Calculated properties

## amorphous InGaZnO4 (cooled at 3 K/ps), O atom (of a hydroxyl; neighbours In at 2.22 Å (which has 6 O), In at 2.25 Å (6 O), Zn at 2.32 Å (5 O); H at 0.976 Å; 0.98 Å from the defect) at interstitial H (charge +1; as a hydroxyl; nearest metals Zn at 2.3 Å, In at 2.7 Å, In at 2.7 Å, In at 2.8 Å and Zn at 3.0 Å)
LAK with a full core hole on r2SCAN geometries results
remark: such values missed their lab check; a learned potential made the glass
shift of the onset of the O K-edge absorption (relative to the same atom without the defect): 1.93 eV
shift of the centroid of the O K-edge absorption (relative to the same atom without the defect): 0.58 eV

## amorphous In-Ga-Zn oxide (In:Ga:Zn = 1:3:2), O atom (neighbours Ga at 1.85 Å (which has 4 O), Ga at 1.99 Å (4 O), Zn at 1.99 Å (4 O), In at 2.37 Å (5 O); 2.45 Å from the defect) at an O vacancy (charge 0; the missing O was bonded to 2 In and 1 Ga; nearest metals In at 1.6 Å, Ga at 1.9 Å, In at 2.0 Å, Ga at 3.2 Å and Ga at 3.2 Å)
r2SCAN with a full core hole results
remark: such values missed their lab check; a learned potential made the glass
shift of the onset of the O K-edge absorption (relative to the same atom without the defect): -0.74 eV
shift of the centroid of the O K-edge absorption (relative to the same atom without the defect): -0.04 eV

## a-In–Ga–Zn–O with cation ratio In:Ga:Zn = 1:3:6, O atom (of a hydroxyl; neighbours Zn at 1.94 Å (which has 3 O), Zn at 2.01 Å (4 O), Zn at 2.15 Å (4 O); H at 0.994 Å; 0.99 Å from the defect) at interstitial H (charge +1; as a hydroxyl; nearest metals Zn at 2.4 Å, Zn at 2.5 Å, Zn at 2.5 Å, Zn at 2.6 Å and Ga at 2.8 Å)
LAK with a full core hole on r2SCAN geometries results
remark: such values missed their lab check; a learned potential made the glass
shift of the onset of the O K-edge absorption (relative to the same atom without the defect): 2.30 eV
shift of the centroid of the O K-edge absorption (relative to the same atom without the defect): 1.07 eV

## amorphous In-Zn-O with In:Zn = 1:1, O atom (of those within 4 Å) whose 1s level changes most at an O vacancy (charge +2)
r2SCAN with a full core hole results
remark: such values missed their lab check; a learned potential made the glass; some sites aren't minima in HSE06; some sites include a lasting rearrangement of the glass
shift of the onset of the O K-edge absorption (relative to the same atom without the defect, mean over 16 sites): -0.22 eV
shift of the onset of the O K-edge absorption (relative to the same atom without the defect, lowest of 16 sites): -0.78 eV
shift of the onset of the O K-edge absorption (relative to the same atom without the defect, highest of 16 sites): 0.36 eV
scatter (1σ) of the shift of the onset of the O K-edge absorption (over 16 sites): 0.31 eV
shift of the onset of the O K-edge absorption (relative to the same atom without the defect, mean over the 6 sites where it's bonded to 2 In and 2 Zn): -0.24 eV
shift of the onset of the O K-edge absorption (relative to the same atom without the defect, mean over the 4 sites where it's bonded to 3 In and 1 Zn): -0.08 eV

## amorphous In-Ga oxide (In:Ga = 3:1), O atom (neighbours Ga at 1.88 Å (which has 4 O), Ga at 1.91 Å (4 O), In at 2.19 Å (5 O), In at 2.55 Å (6 O); 2.25 Å from the defect) at an O vacancy (charge +2; the missing O was bonded to 4 In and 1 Ga; nearest metals Ga at 2.2 Å, In at 2.2 Å, In at 2.4 Å, In at 2.5 Å and In at 2.6 Å)
r2SCAN with half a core hole results
remark: such values missed their lab check; a learned potential made the glass; includes a lasting rearrangement of the glass
shift of the onset of the O K-edge absorption (relative to the same atom without the defect): 0.20 eV
shift of the centroid of the O K-edge absorption (relative to the same atom without the defect): -0.23 eV

## amorphous In-Ga-Zn oxide (In:Ga:Zn = 1:1:2), O atom (of a hydroxyl; neighbours Ga at 1.95 Å (which has 4 O), Zn at 2.01 Å (4 O), In at 2.35 Å (5 O); H at 0.981 Å; 0.98 Å from the defect) at interstitial H (charge +1; as a hydroxyl; nearest metals Ga at 2.5 Å, Zn at 2.6 Å, Zn at 2.6 Å, Ga at 2.7 Å and In at 2.7 Å)
LAK with a full core hole on r2SCAN geometries results
remark: such values missed their lab check; a learned potential made the glass
shift of the onset of the O K-edge absorption (relative to the same atom without the defect): 2.22 eV
shift of the centroid of the O K-edge absorption (relative to the same atom without the defect): 0.87 eV

## amorphous In-Ga-O with In:Ga = 1:1, O atom (of a hydroxyl; neighbours Ga at 1.96 Å (which has 5 O), In at 2.09 Å (6 O); H at 1.008 Å; 1.01 Å from the defect) at interstitial H (charge +1; as a hydroxyl; nearest metals Ga at 2.5 Å, Ga at 2.7 Å, In at 2.7 Å, In at 2.7 Å and Ga at 2.8 Å)
LAK with a full core hole on r2SCAN geometries results
remark: such values missed their lab check; a learned potential made the glass
shift of the onset of the O K-edge absorption (relative to the same atom without the defect): 1.96 eV
shift of the centroid of the O K-edge absorption (relative to the same atom without the defect): 1.38 eV

## a-In–Ga–Zn–O with cation ratio In:Ga:Zn = 4:1:1, O atom (neighbours Zn at 1.94 Å (which has 5 O), In at 2.04 Å (6 O), In at 2.05 Å (5 O); 3.16 Å from the defect) at an O vacancy (charge 0; the missing O was bonded to 3 In and 1 Zn; nearest metals In at 1.9 Å, In at 2.0 Å, In at 2.4 Å, Zn at 2.7 Å and Ga at 3.6 Å)
LAK with a full core hole on r2SCAN geometries results
remark: such values missed their lab check; a learned potential made the glass; it may ionize in a larger cell
shift of the onset of the O K-edge absorption (relative to the same atom without the defect): -0.17 eV
shift of the centroid of the O K-edge absorption (relative to the same atom without the defect): -0.16 eV

## amorphous In-Zn-O with In:Zn = 1:3, O atom (of a hydroxyl; neighbours Zn at 1.96 Å (which has 4 O), Zn at 2.10 Å (5 O), Zn at 2.13 Å (4 O); H at 0.981 Å; 0.98 Å from the defect) at interstitial H (charge +1; as a hydroxyl; nearest metals Zn at 2.5 Å, Zn at 2.5 Å, Zn at 2.6 Å, Zn at 2.6 Å and Zn at 2.6 Å)
LAK with a full core hole on r2SCAN geometries results
remark: such values missed their lab check; a learned potential made the glass; includes a lasting rearrangement of the glass
shift of the onset of the O K-edge absorption (relative to the same atom without the defect): 2.08 eV
shift of the centroid of the O K-edge absorption (relative to the same atom without the defect): 0.98 eV

## amorphous In₂O₃, O atom (neighbours In at 2.17 Å (which has 5 O), In at 2.22 Å (5 O), In at 2.28 Å (4 O), In at 2.32 Å (6 O); 3.64 Å from the defect) at an O vacancy (charge 0; the missing O was bonded to 3 In; nearest metals In at 1.5 Å, In at 1.8 Å, In at 3.0 Å, In at 3.6 Å and In at 3.7 Å)
r2SCAN with half a core hole results
remark: such values missed their lab check; a learned potential made the glass
shift of the onset of the O K-edge absorption (relative to the same atom without the defect): -0.49 eV
shift of the centroid of the O K-edge absorption (relative to the same atom without the defect): -0.27 eV

## a-In–Ga–Zn–O with cation ratio In:Ga:Zn = 2:2:1, O atom (of a hydroxyl; neighbours In at 2.17 Å (which has 6 O), In at 2.24 Å (6 O), In at 2.28 Å (6 O); H at 0.988 Å; 0.99 Å from the defect) at interstitial H (charge +1; as a hydroxyl; nearest metals In at 2.3 Å, Ga at 2.6 Å, In at 2.6 Å, In at 2.7 Å and Ga at 2.9 Å)
r2SCAN with a full core hole results
remark: such values missed their lab check; a learned potential made the glass
shift of the onset of the O K-edge absorption (relative to the same atom without the defect): 1.89 eV
shift of the centroid of the O K-edge absorption (relative to the same atom without the defect): 1.01 eV

## amorphous In-Ga-Zn oxide (In:Ga:Zn = 4:2:3), O atom (of a hydroxyl; neighbours Zn at 1.97 Å (which has 4 O), In at 2.15 Å (5 O), Zn at 2.24 Å (4 O); H at 1.005 Å; 1.0 Å from the defect) at interstitial H (charge +1; as a hydroxyl; nearest metals Zn at 2.4 Å, In at 2.5 Å, Zn at 2.6 Å, In at 2.7 Å and Ga at 3.0 Å)
r2SCAN with a full core hole results
remark: such values missed their lab check; a learned potential made the glass
shift of the onset of the O K-edge absorption (relative to the same atom without the defect): 2.33 eV
shift of the centroid of the O K-edge absorption (relative to the same atom without the defect): 0.94 eV